{"formula": "orthorhombic NaMgVO4", "sg": "No. 63", "xc": "r²SCAN", "calculated direct gap Eg,dir [eV]": 4.048}
{"formula": "orthorhombic ZnCdHfO4", "sg": "No. 38", "xc": "r²SCAN", "average distance from Cd to its 4 nearest neighbors [Å]": 2.149}
{"formula": "rhombohedral Cd2Sc2O5", "sg": "No. 160", "xc": "LAK", "calculated electronic band gap [eV]": 2.23}
{"formula": "AuIn2Cu2Sb", "sg": "R-3m", "xc": "LDA (VWN)", "calculated electronic band gap [eV]": 0.00}
{"formula": "cubic Cr3Si", "sg": "No. 223", "case": "biaxially strained by -1% in the (111) plane", "xc": "PET-OMAD-S (machine-learned potential)", "remark": "without LO-TO splitting", "ω_max(Γ) [cm⁻¹]": 447}
{"formula": "tetragonal Tl2BaPtO4", "sg": "No. 119", "xc": "PBEsol", "wavenumber of the lowest-lying optical phonon at the Brillouin zone centre (negative if imaginary) [cm⁻¹]": -114.4}
{"formula": "monoclinic AuInTe4", "sg": "No. 12", "xc": "PBEsol", "remark": "without LO-TO splitting", "ω_max(Γ) [cm⁻¹]": 157}
{"formula": "trigonal AlB7P8", "sg": "No. 156", "xc": "r²SCAN", "electron band mass [m_0]": 0.33}
{"formula": "tetragonal Ti4PtAg", "sg": "No. 123", "xc": "PBEsol", "volume [A^3/atom]": 16.2}
{"formula": "C15 TaV2", "sg": "Fd-3m", "xc": "PET-OMat-S (machine-learned potential)", "remark": "without LO-TO splitting", "ω_max(Γ) [cm⁻¹]": 347}
{"formula": "trigonal Y2ZnGa3", "sg": "No. 156", "xc": "PBEsol", "electronic density of states near the Fermi level (within about 0.2 eV) [states/eV per atom]": 0.488, "isotropic shear modulus μ (Hill approximation) [GPa]": 54.66, "Young's modulus E in the Hill approximation [GPa]": 134.0, "elastic stiffness coefficient c11 [GPa]": 170.2, "elastic stiffness coefficient c12 [GPa]": 39.03, "elastic stiffness coefficient c13 [GPa]": 61.07}
{"formula": "V6Mo3ZnW2", "sg": "Immm", "xc": "r²SCAN", "wavenumber of the lowest-lying optical phonon at the Brillouin zone centre (negative if imaginary) [cm⁻¹]": 125.0}
{"formula": "chalcopyrite CdSiAs2", "case": "under biaxial strain of +2% in the (100) plane, other dimensions fixed", "xc": "PET-MAD-S 1.6 (machine-learned potential)", "elastic strain energy [meV/atom]": 8.037, "average in-plane stress (tensile positive) [GPa]": 2.573}
{"formula": "CaHg2", "sg": "Imma", "xc": "LDA", "calculated electronic band gap [eV]": 0.00}
{"formula": "rhombohedral MgTe", "sg": "No. 160", "experimental value": "MgTe (phase not stated): band gap 3.49 eV", "xc": "PBEsol+D3(BJ)", "calculated electronic band gap [eV]": 2.61}
{"formula": "monoclinic AlNbO4", "xc": "GAM", "calculated direct gap Eg,dir [eV]": 3.748}
{"formula": "monoclinic Rb2YScSeS3", "sg": "No. 6", "xc": "PBEsol", "bulk modulus B [GPa]": 47}
{"formula": "tetragonal Cu4Si", "sg": "No. 87", "xc": "LDA", "electronic density of states near the Fermi level (within about 0.4 eV) [states/eV per atom]": 0.259}
{"formula": "tetragonal ScRh2NiB", "sg": "No. 123", "xc": "LDA", "electronic density of states near the Fermi level (within about 0.2 eV) [states/eV per atom]": 0.058}
{"formula": "tetragonal Ta2Pd", "sg": "No. 129", "case": "2 GPa", "xc": "PBEsol", "electronic density of states near the Fermi level (within about 0.2 eV) [states/eV per atom]": 0.796}
{"formula": "rhombohedral SiSTe", "sg": "No. 166", "xc": "r2SCAN+rVV10", "electronic density of states near the Fermi level (within about 0.2 eV) [states/eV per atom]": 0.320}
{"formula": "tetragonal Sc2AlN3", "sg": "No. 139", "case": "under biaxial strain of +2% in the (001) plane, other dimensions fixed", "xc": "HSE06", "calculated electronic band gap [eV]": 1.37}
{"formula": "rhombohedral ordered GaP0.125As0.75Sb0.125", "sg": "No. 160", "xc": "PET-OMat-S (machine-learned potential)", "wavenumber of the lowest-lying optical phonon at the Brillouin zone centre (negative if imaginary) [cm⁻¹]": 28.91, "average κL at 300 K [W/mK]": 14.46, "lattice thermal conductivity κ⊥ (normal to c) at 300 K [W/mK]": 16.59, "lattice thermal conductivity κL along c at 300 K [W/mK]": 10.19, "κl,avg (300 K, no isotope scattering) [W/mK]": 14.69}
{"formula": "tetragonal Mg6PtAg", "sg": "No. 139", "xc": "PET-OMat-S (machine-learned potential)", "E_form [eV per atom]": -0.30}
{"formula": "tetragonal Mg2In", "sg": "No. 139", "xc": "rev-vdW-DF2", "wavenumber of the lowest-lying optical phonon at the Brillouin zone centre (negative if imaginary) [cm⁻¹]": 97.08}
{"formula": "tetragonal ordered In2Sb0.5P0.5Bi", "sg": "No. 82", "case": "under biaxial strain of +3% in the (001) plane, other dimensions fixed", "xc": "PBEsol", "remark": "without LO-TO splitting", "ω_max(Γ) [cm⁻¹]": 262}
{"formula": "rhombohedral Nb2Mo3", "sg": "No. 166", "case": "2 GPa", "xc": "PET-OMAD-S (machine-learned potential)", "remark": "without LO-TO splitting", "ω_max(Γ) [cm⁻¹]": 241}
{"formula": "NiAs-type VP", "sg": "P63/mmc", "case": "started as NiAs type", "xc": "LDA", "electronic density of states near the Fermi level (within about 0.2 eV) [states/eV per atom]": 0.656}
{"formula": "triclinic Li2MgGeSe3S", "sg": "No. 1", "xc": "r²SCAN", "remark": "doubtful", "electron band mass [m_0]": 0.73}
{"formula": "ilmenite CdSnO3", "sg": "No. 148", "experimental value": "CdSnO3 (perovskite structure, Pnma): longitudinal speed of sound 6.33 km/s (polycrystal), transverse speed of sound 3.38 km/s (polycrystal)", "xc": "r²SCAN", "elastic stiffness coefficient c44 [GPa]": 35.62, "νH": 0.352, "polycrystalline longitudinal sound velocity [km s⁻¹]": 5.566, "aggregate shear-wave velocity VS [km s⁻¹]": 2.658, "Debye temperature ΘD from the average sound velocity [K]": 377.4}
{"formula": "Sr2IrPtIn4", "sg": "Amm2", "xc": "r²SCAN", "remark": "without LO-TO splitting", "ω_max(Γ) [cm⁻¹]": 156}
{"formula": "trigonal InPCl6", "sg": "No. 149", "xc": "BEEF-vdW", "E_form [eV per atom]": -0.86}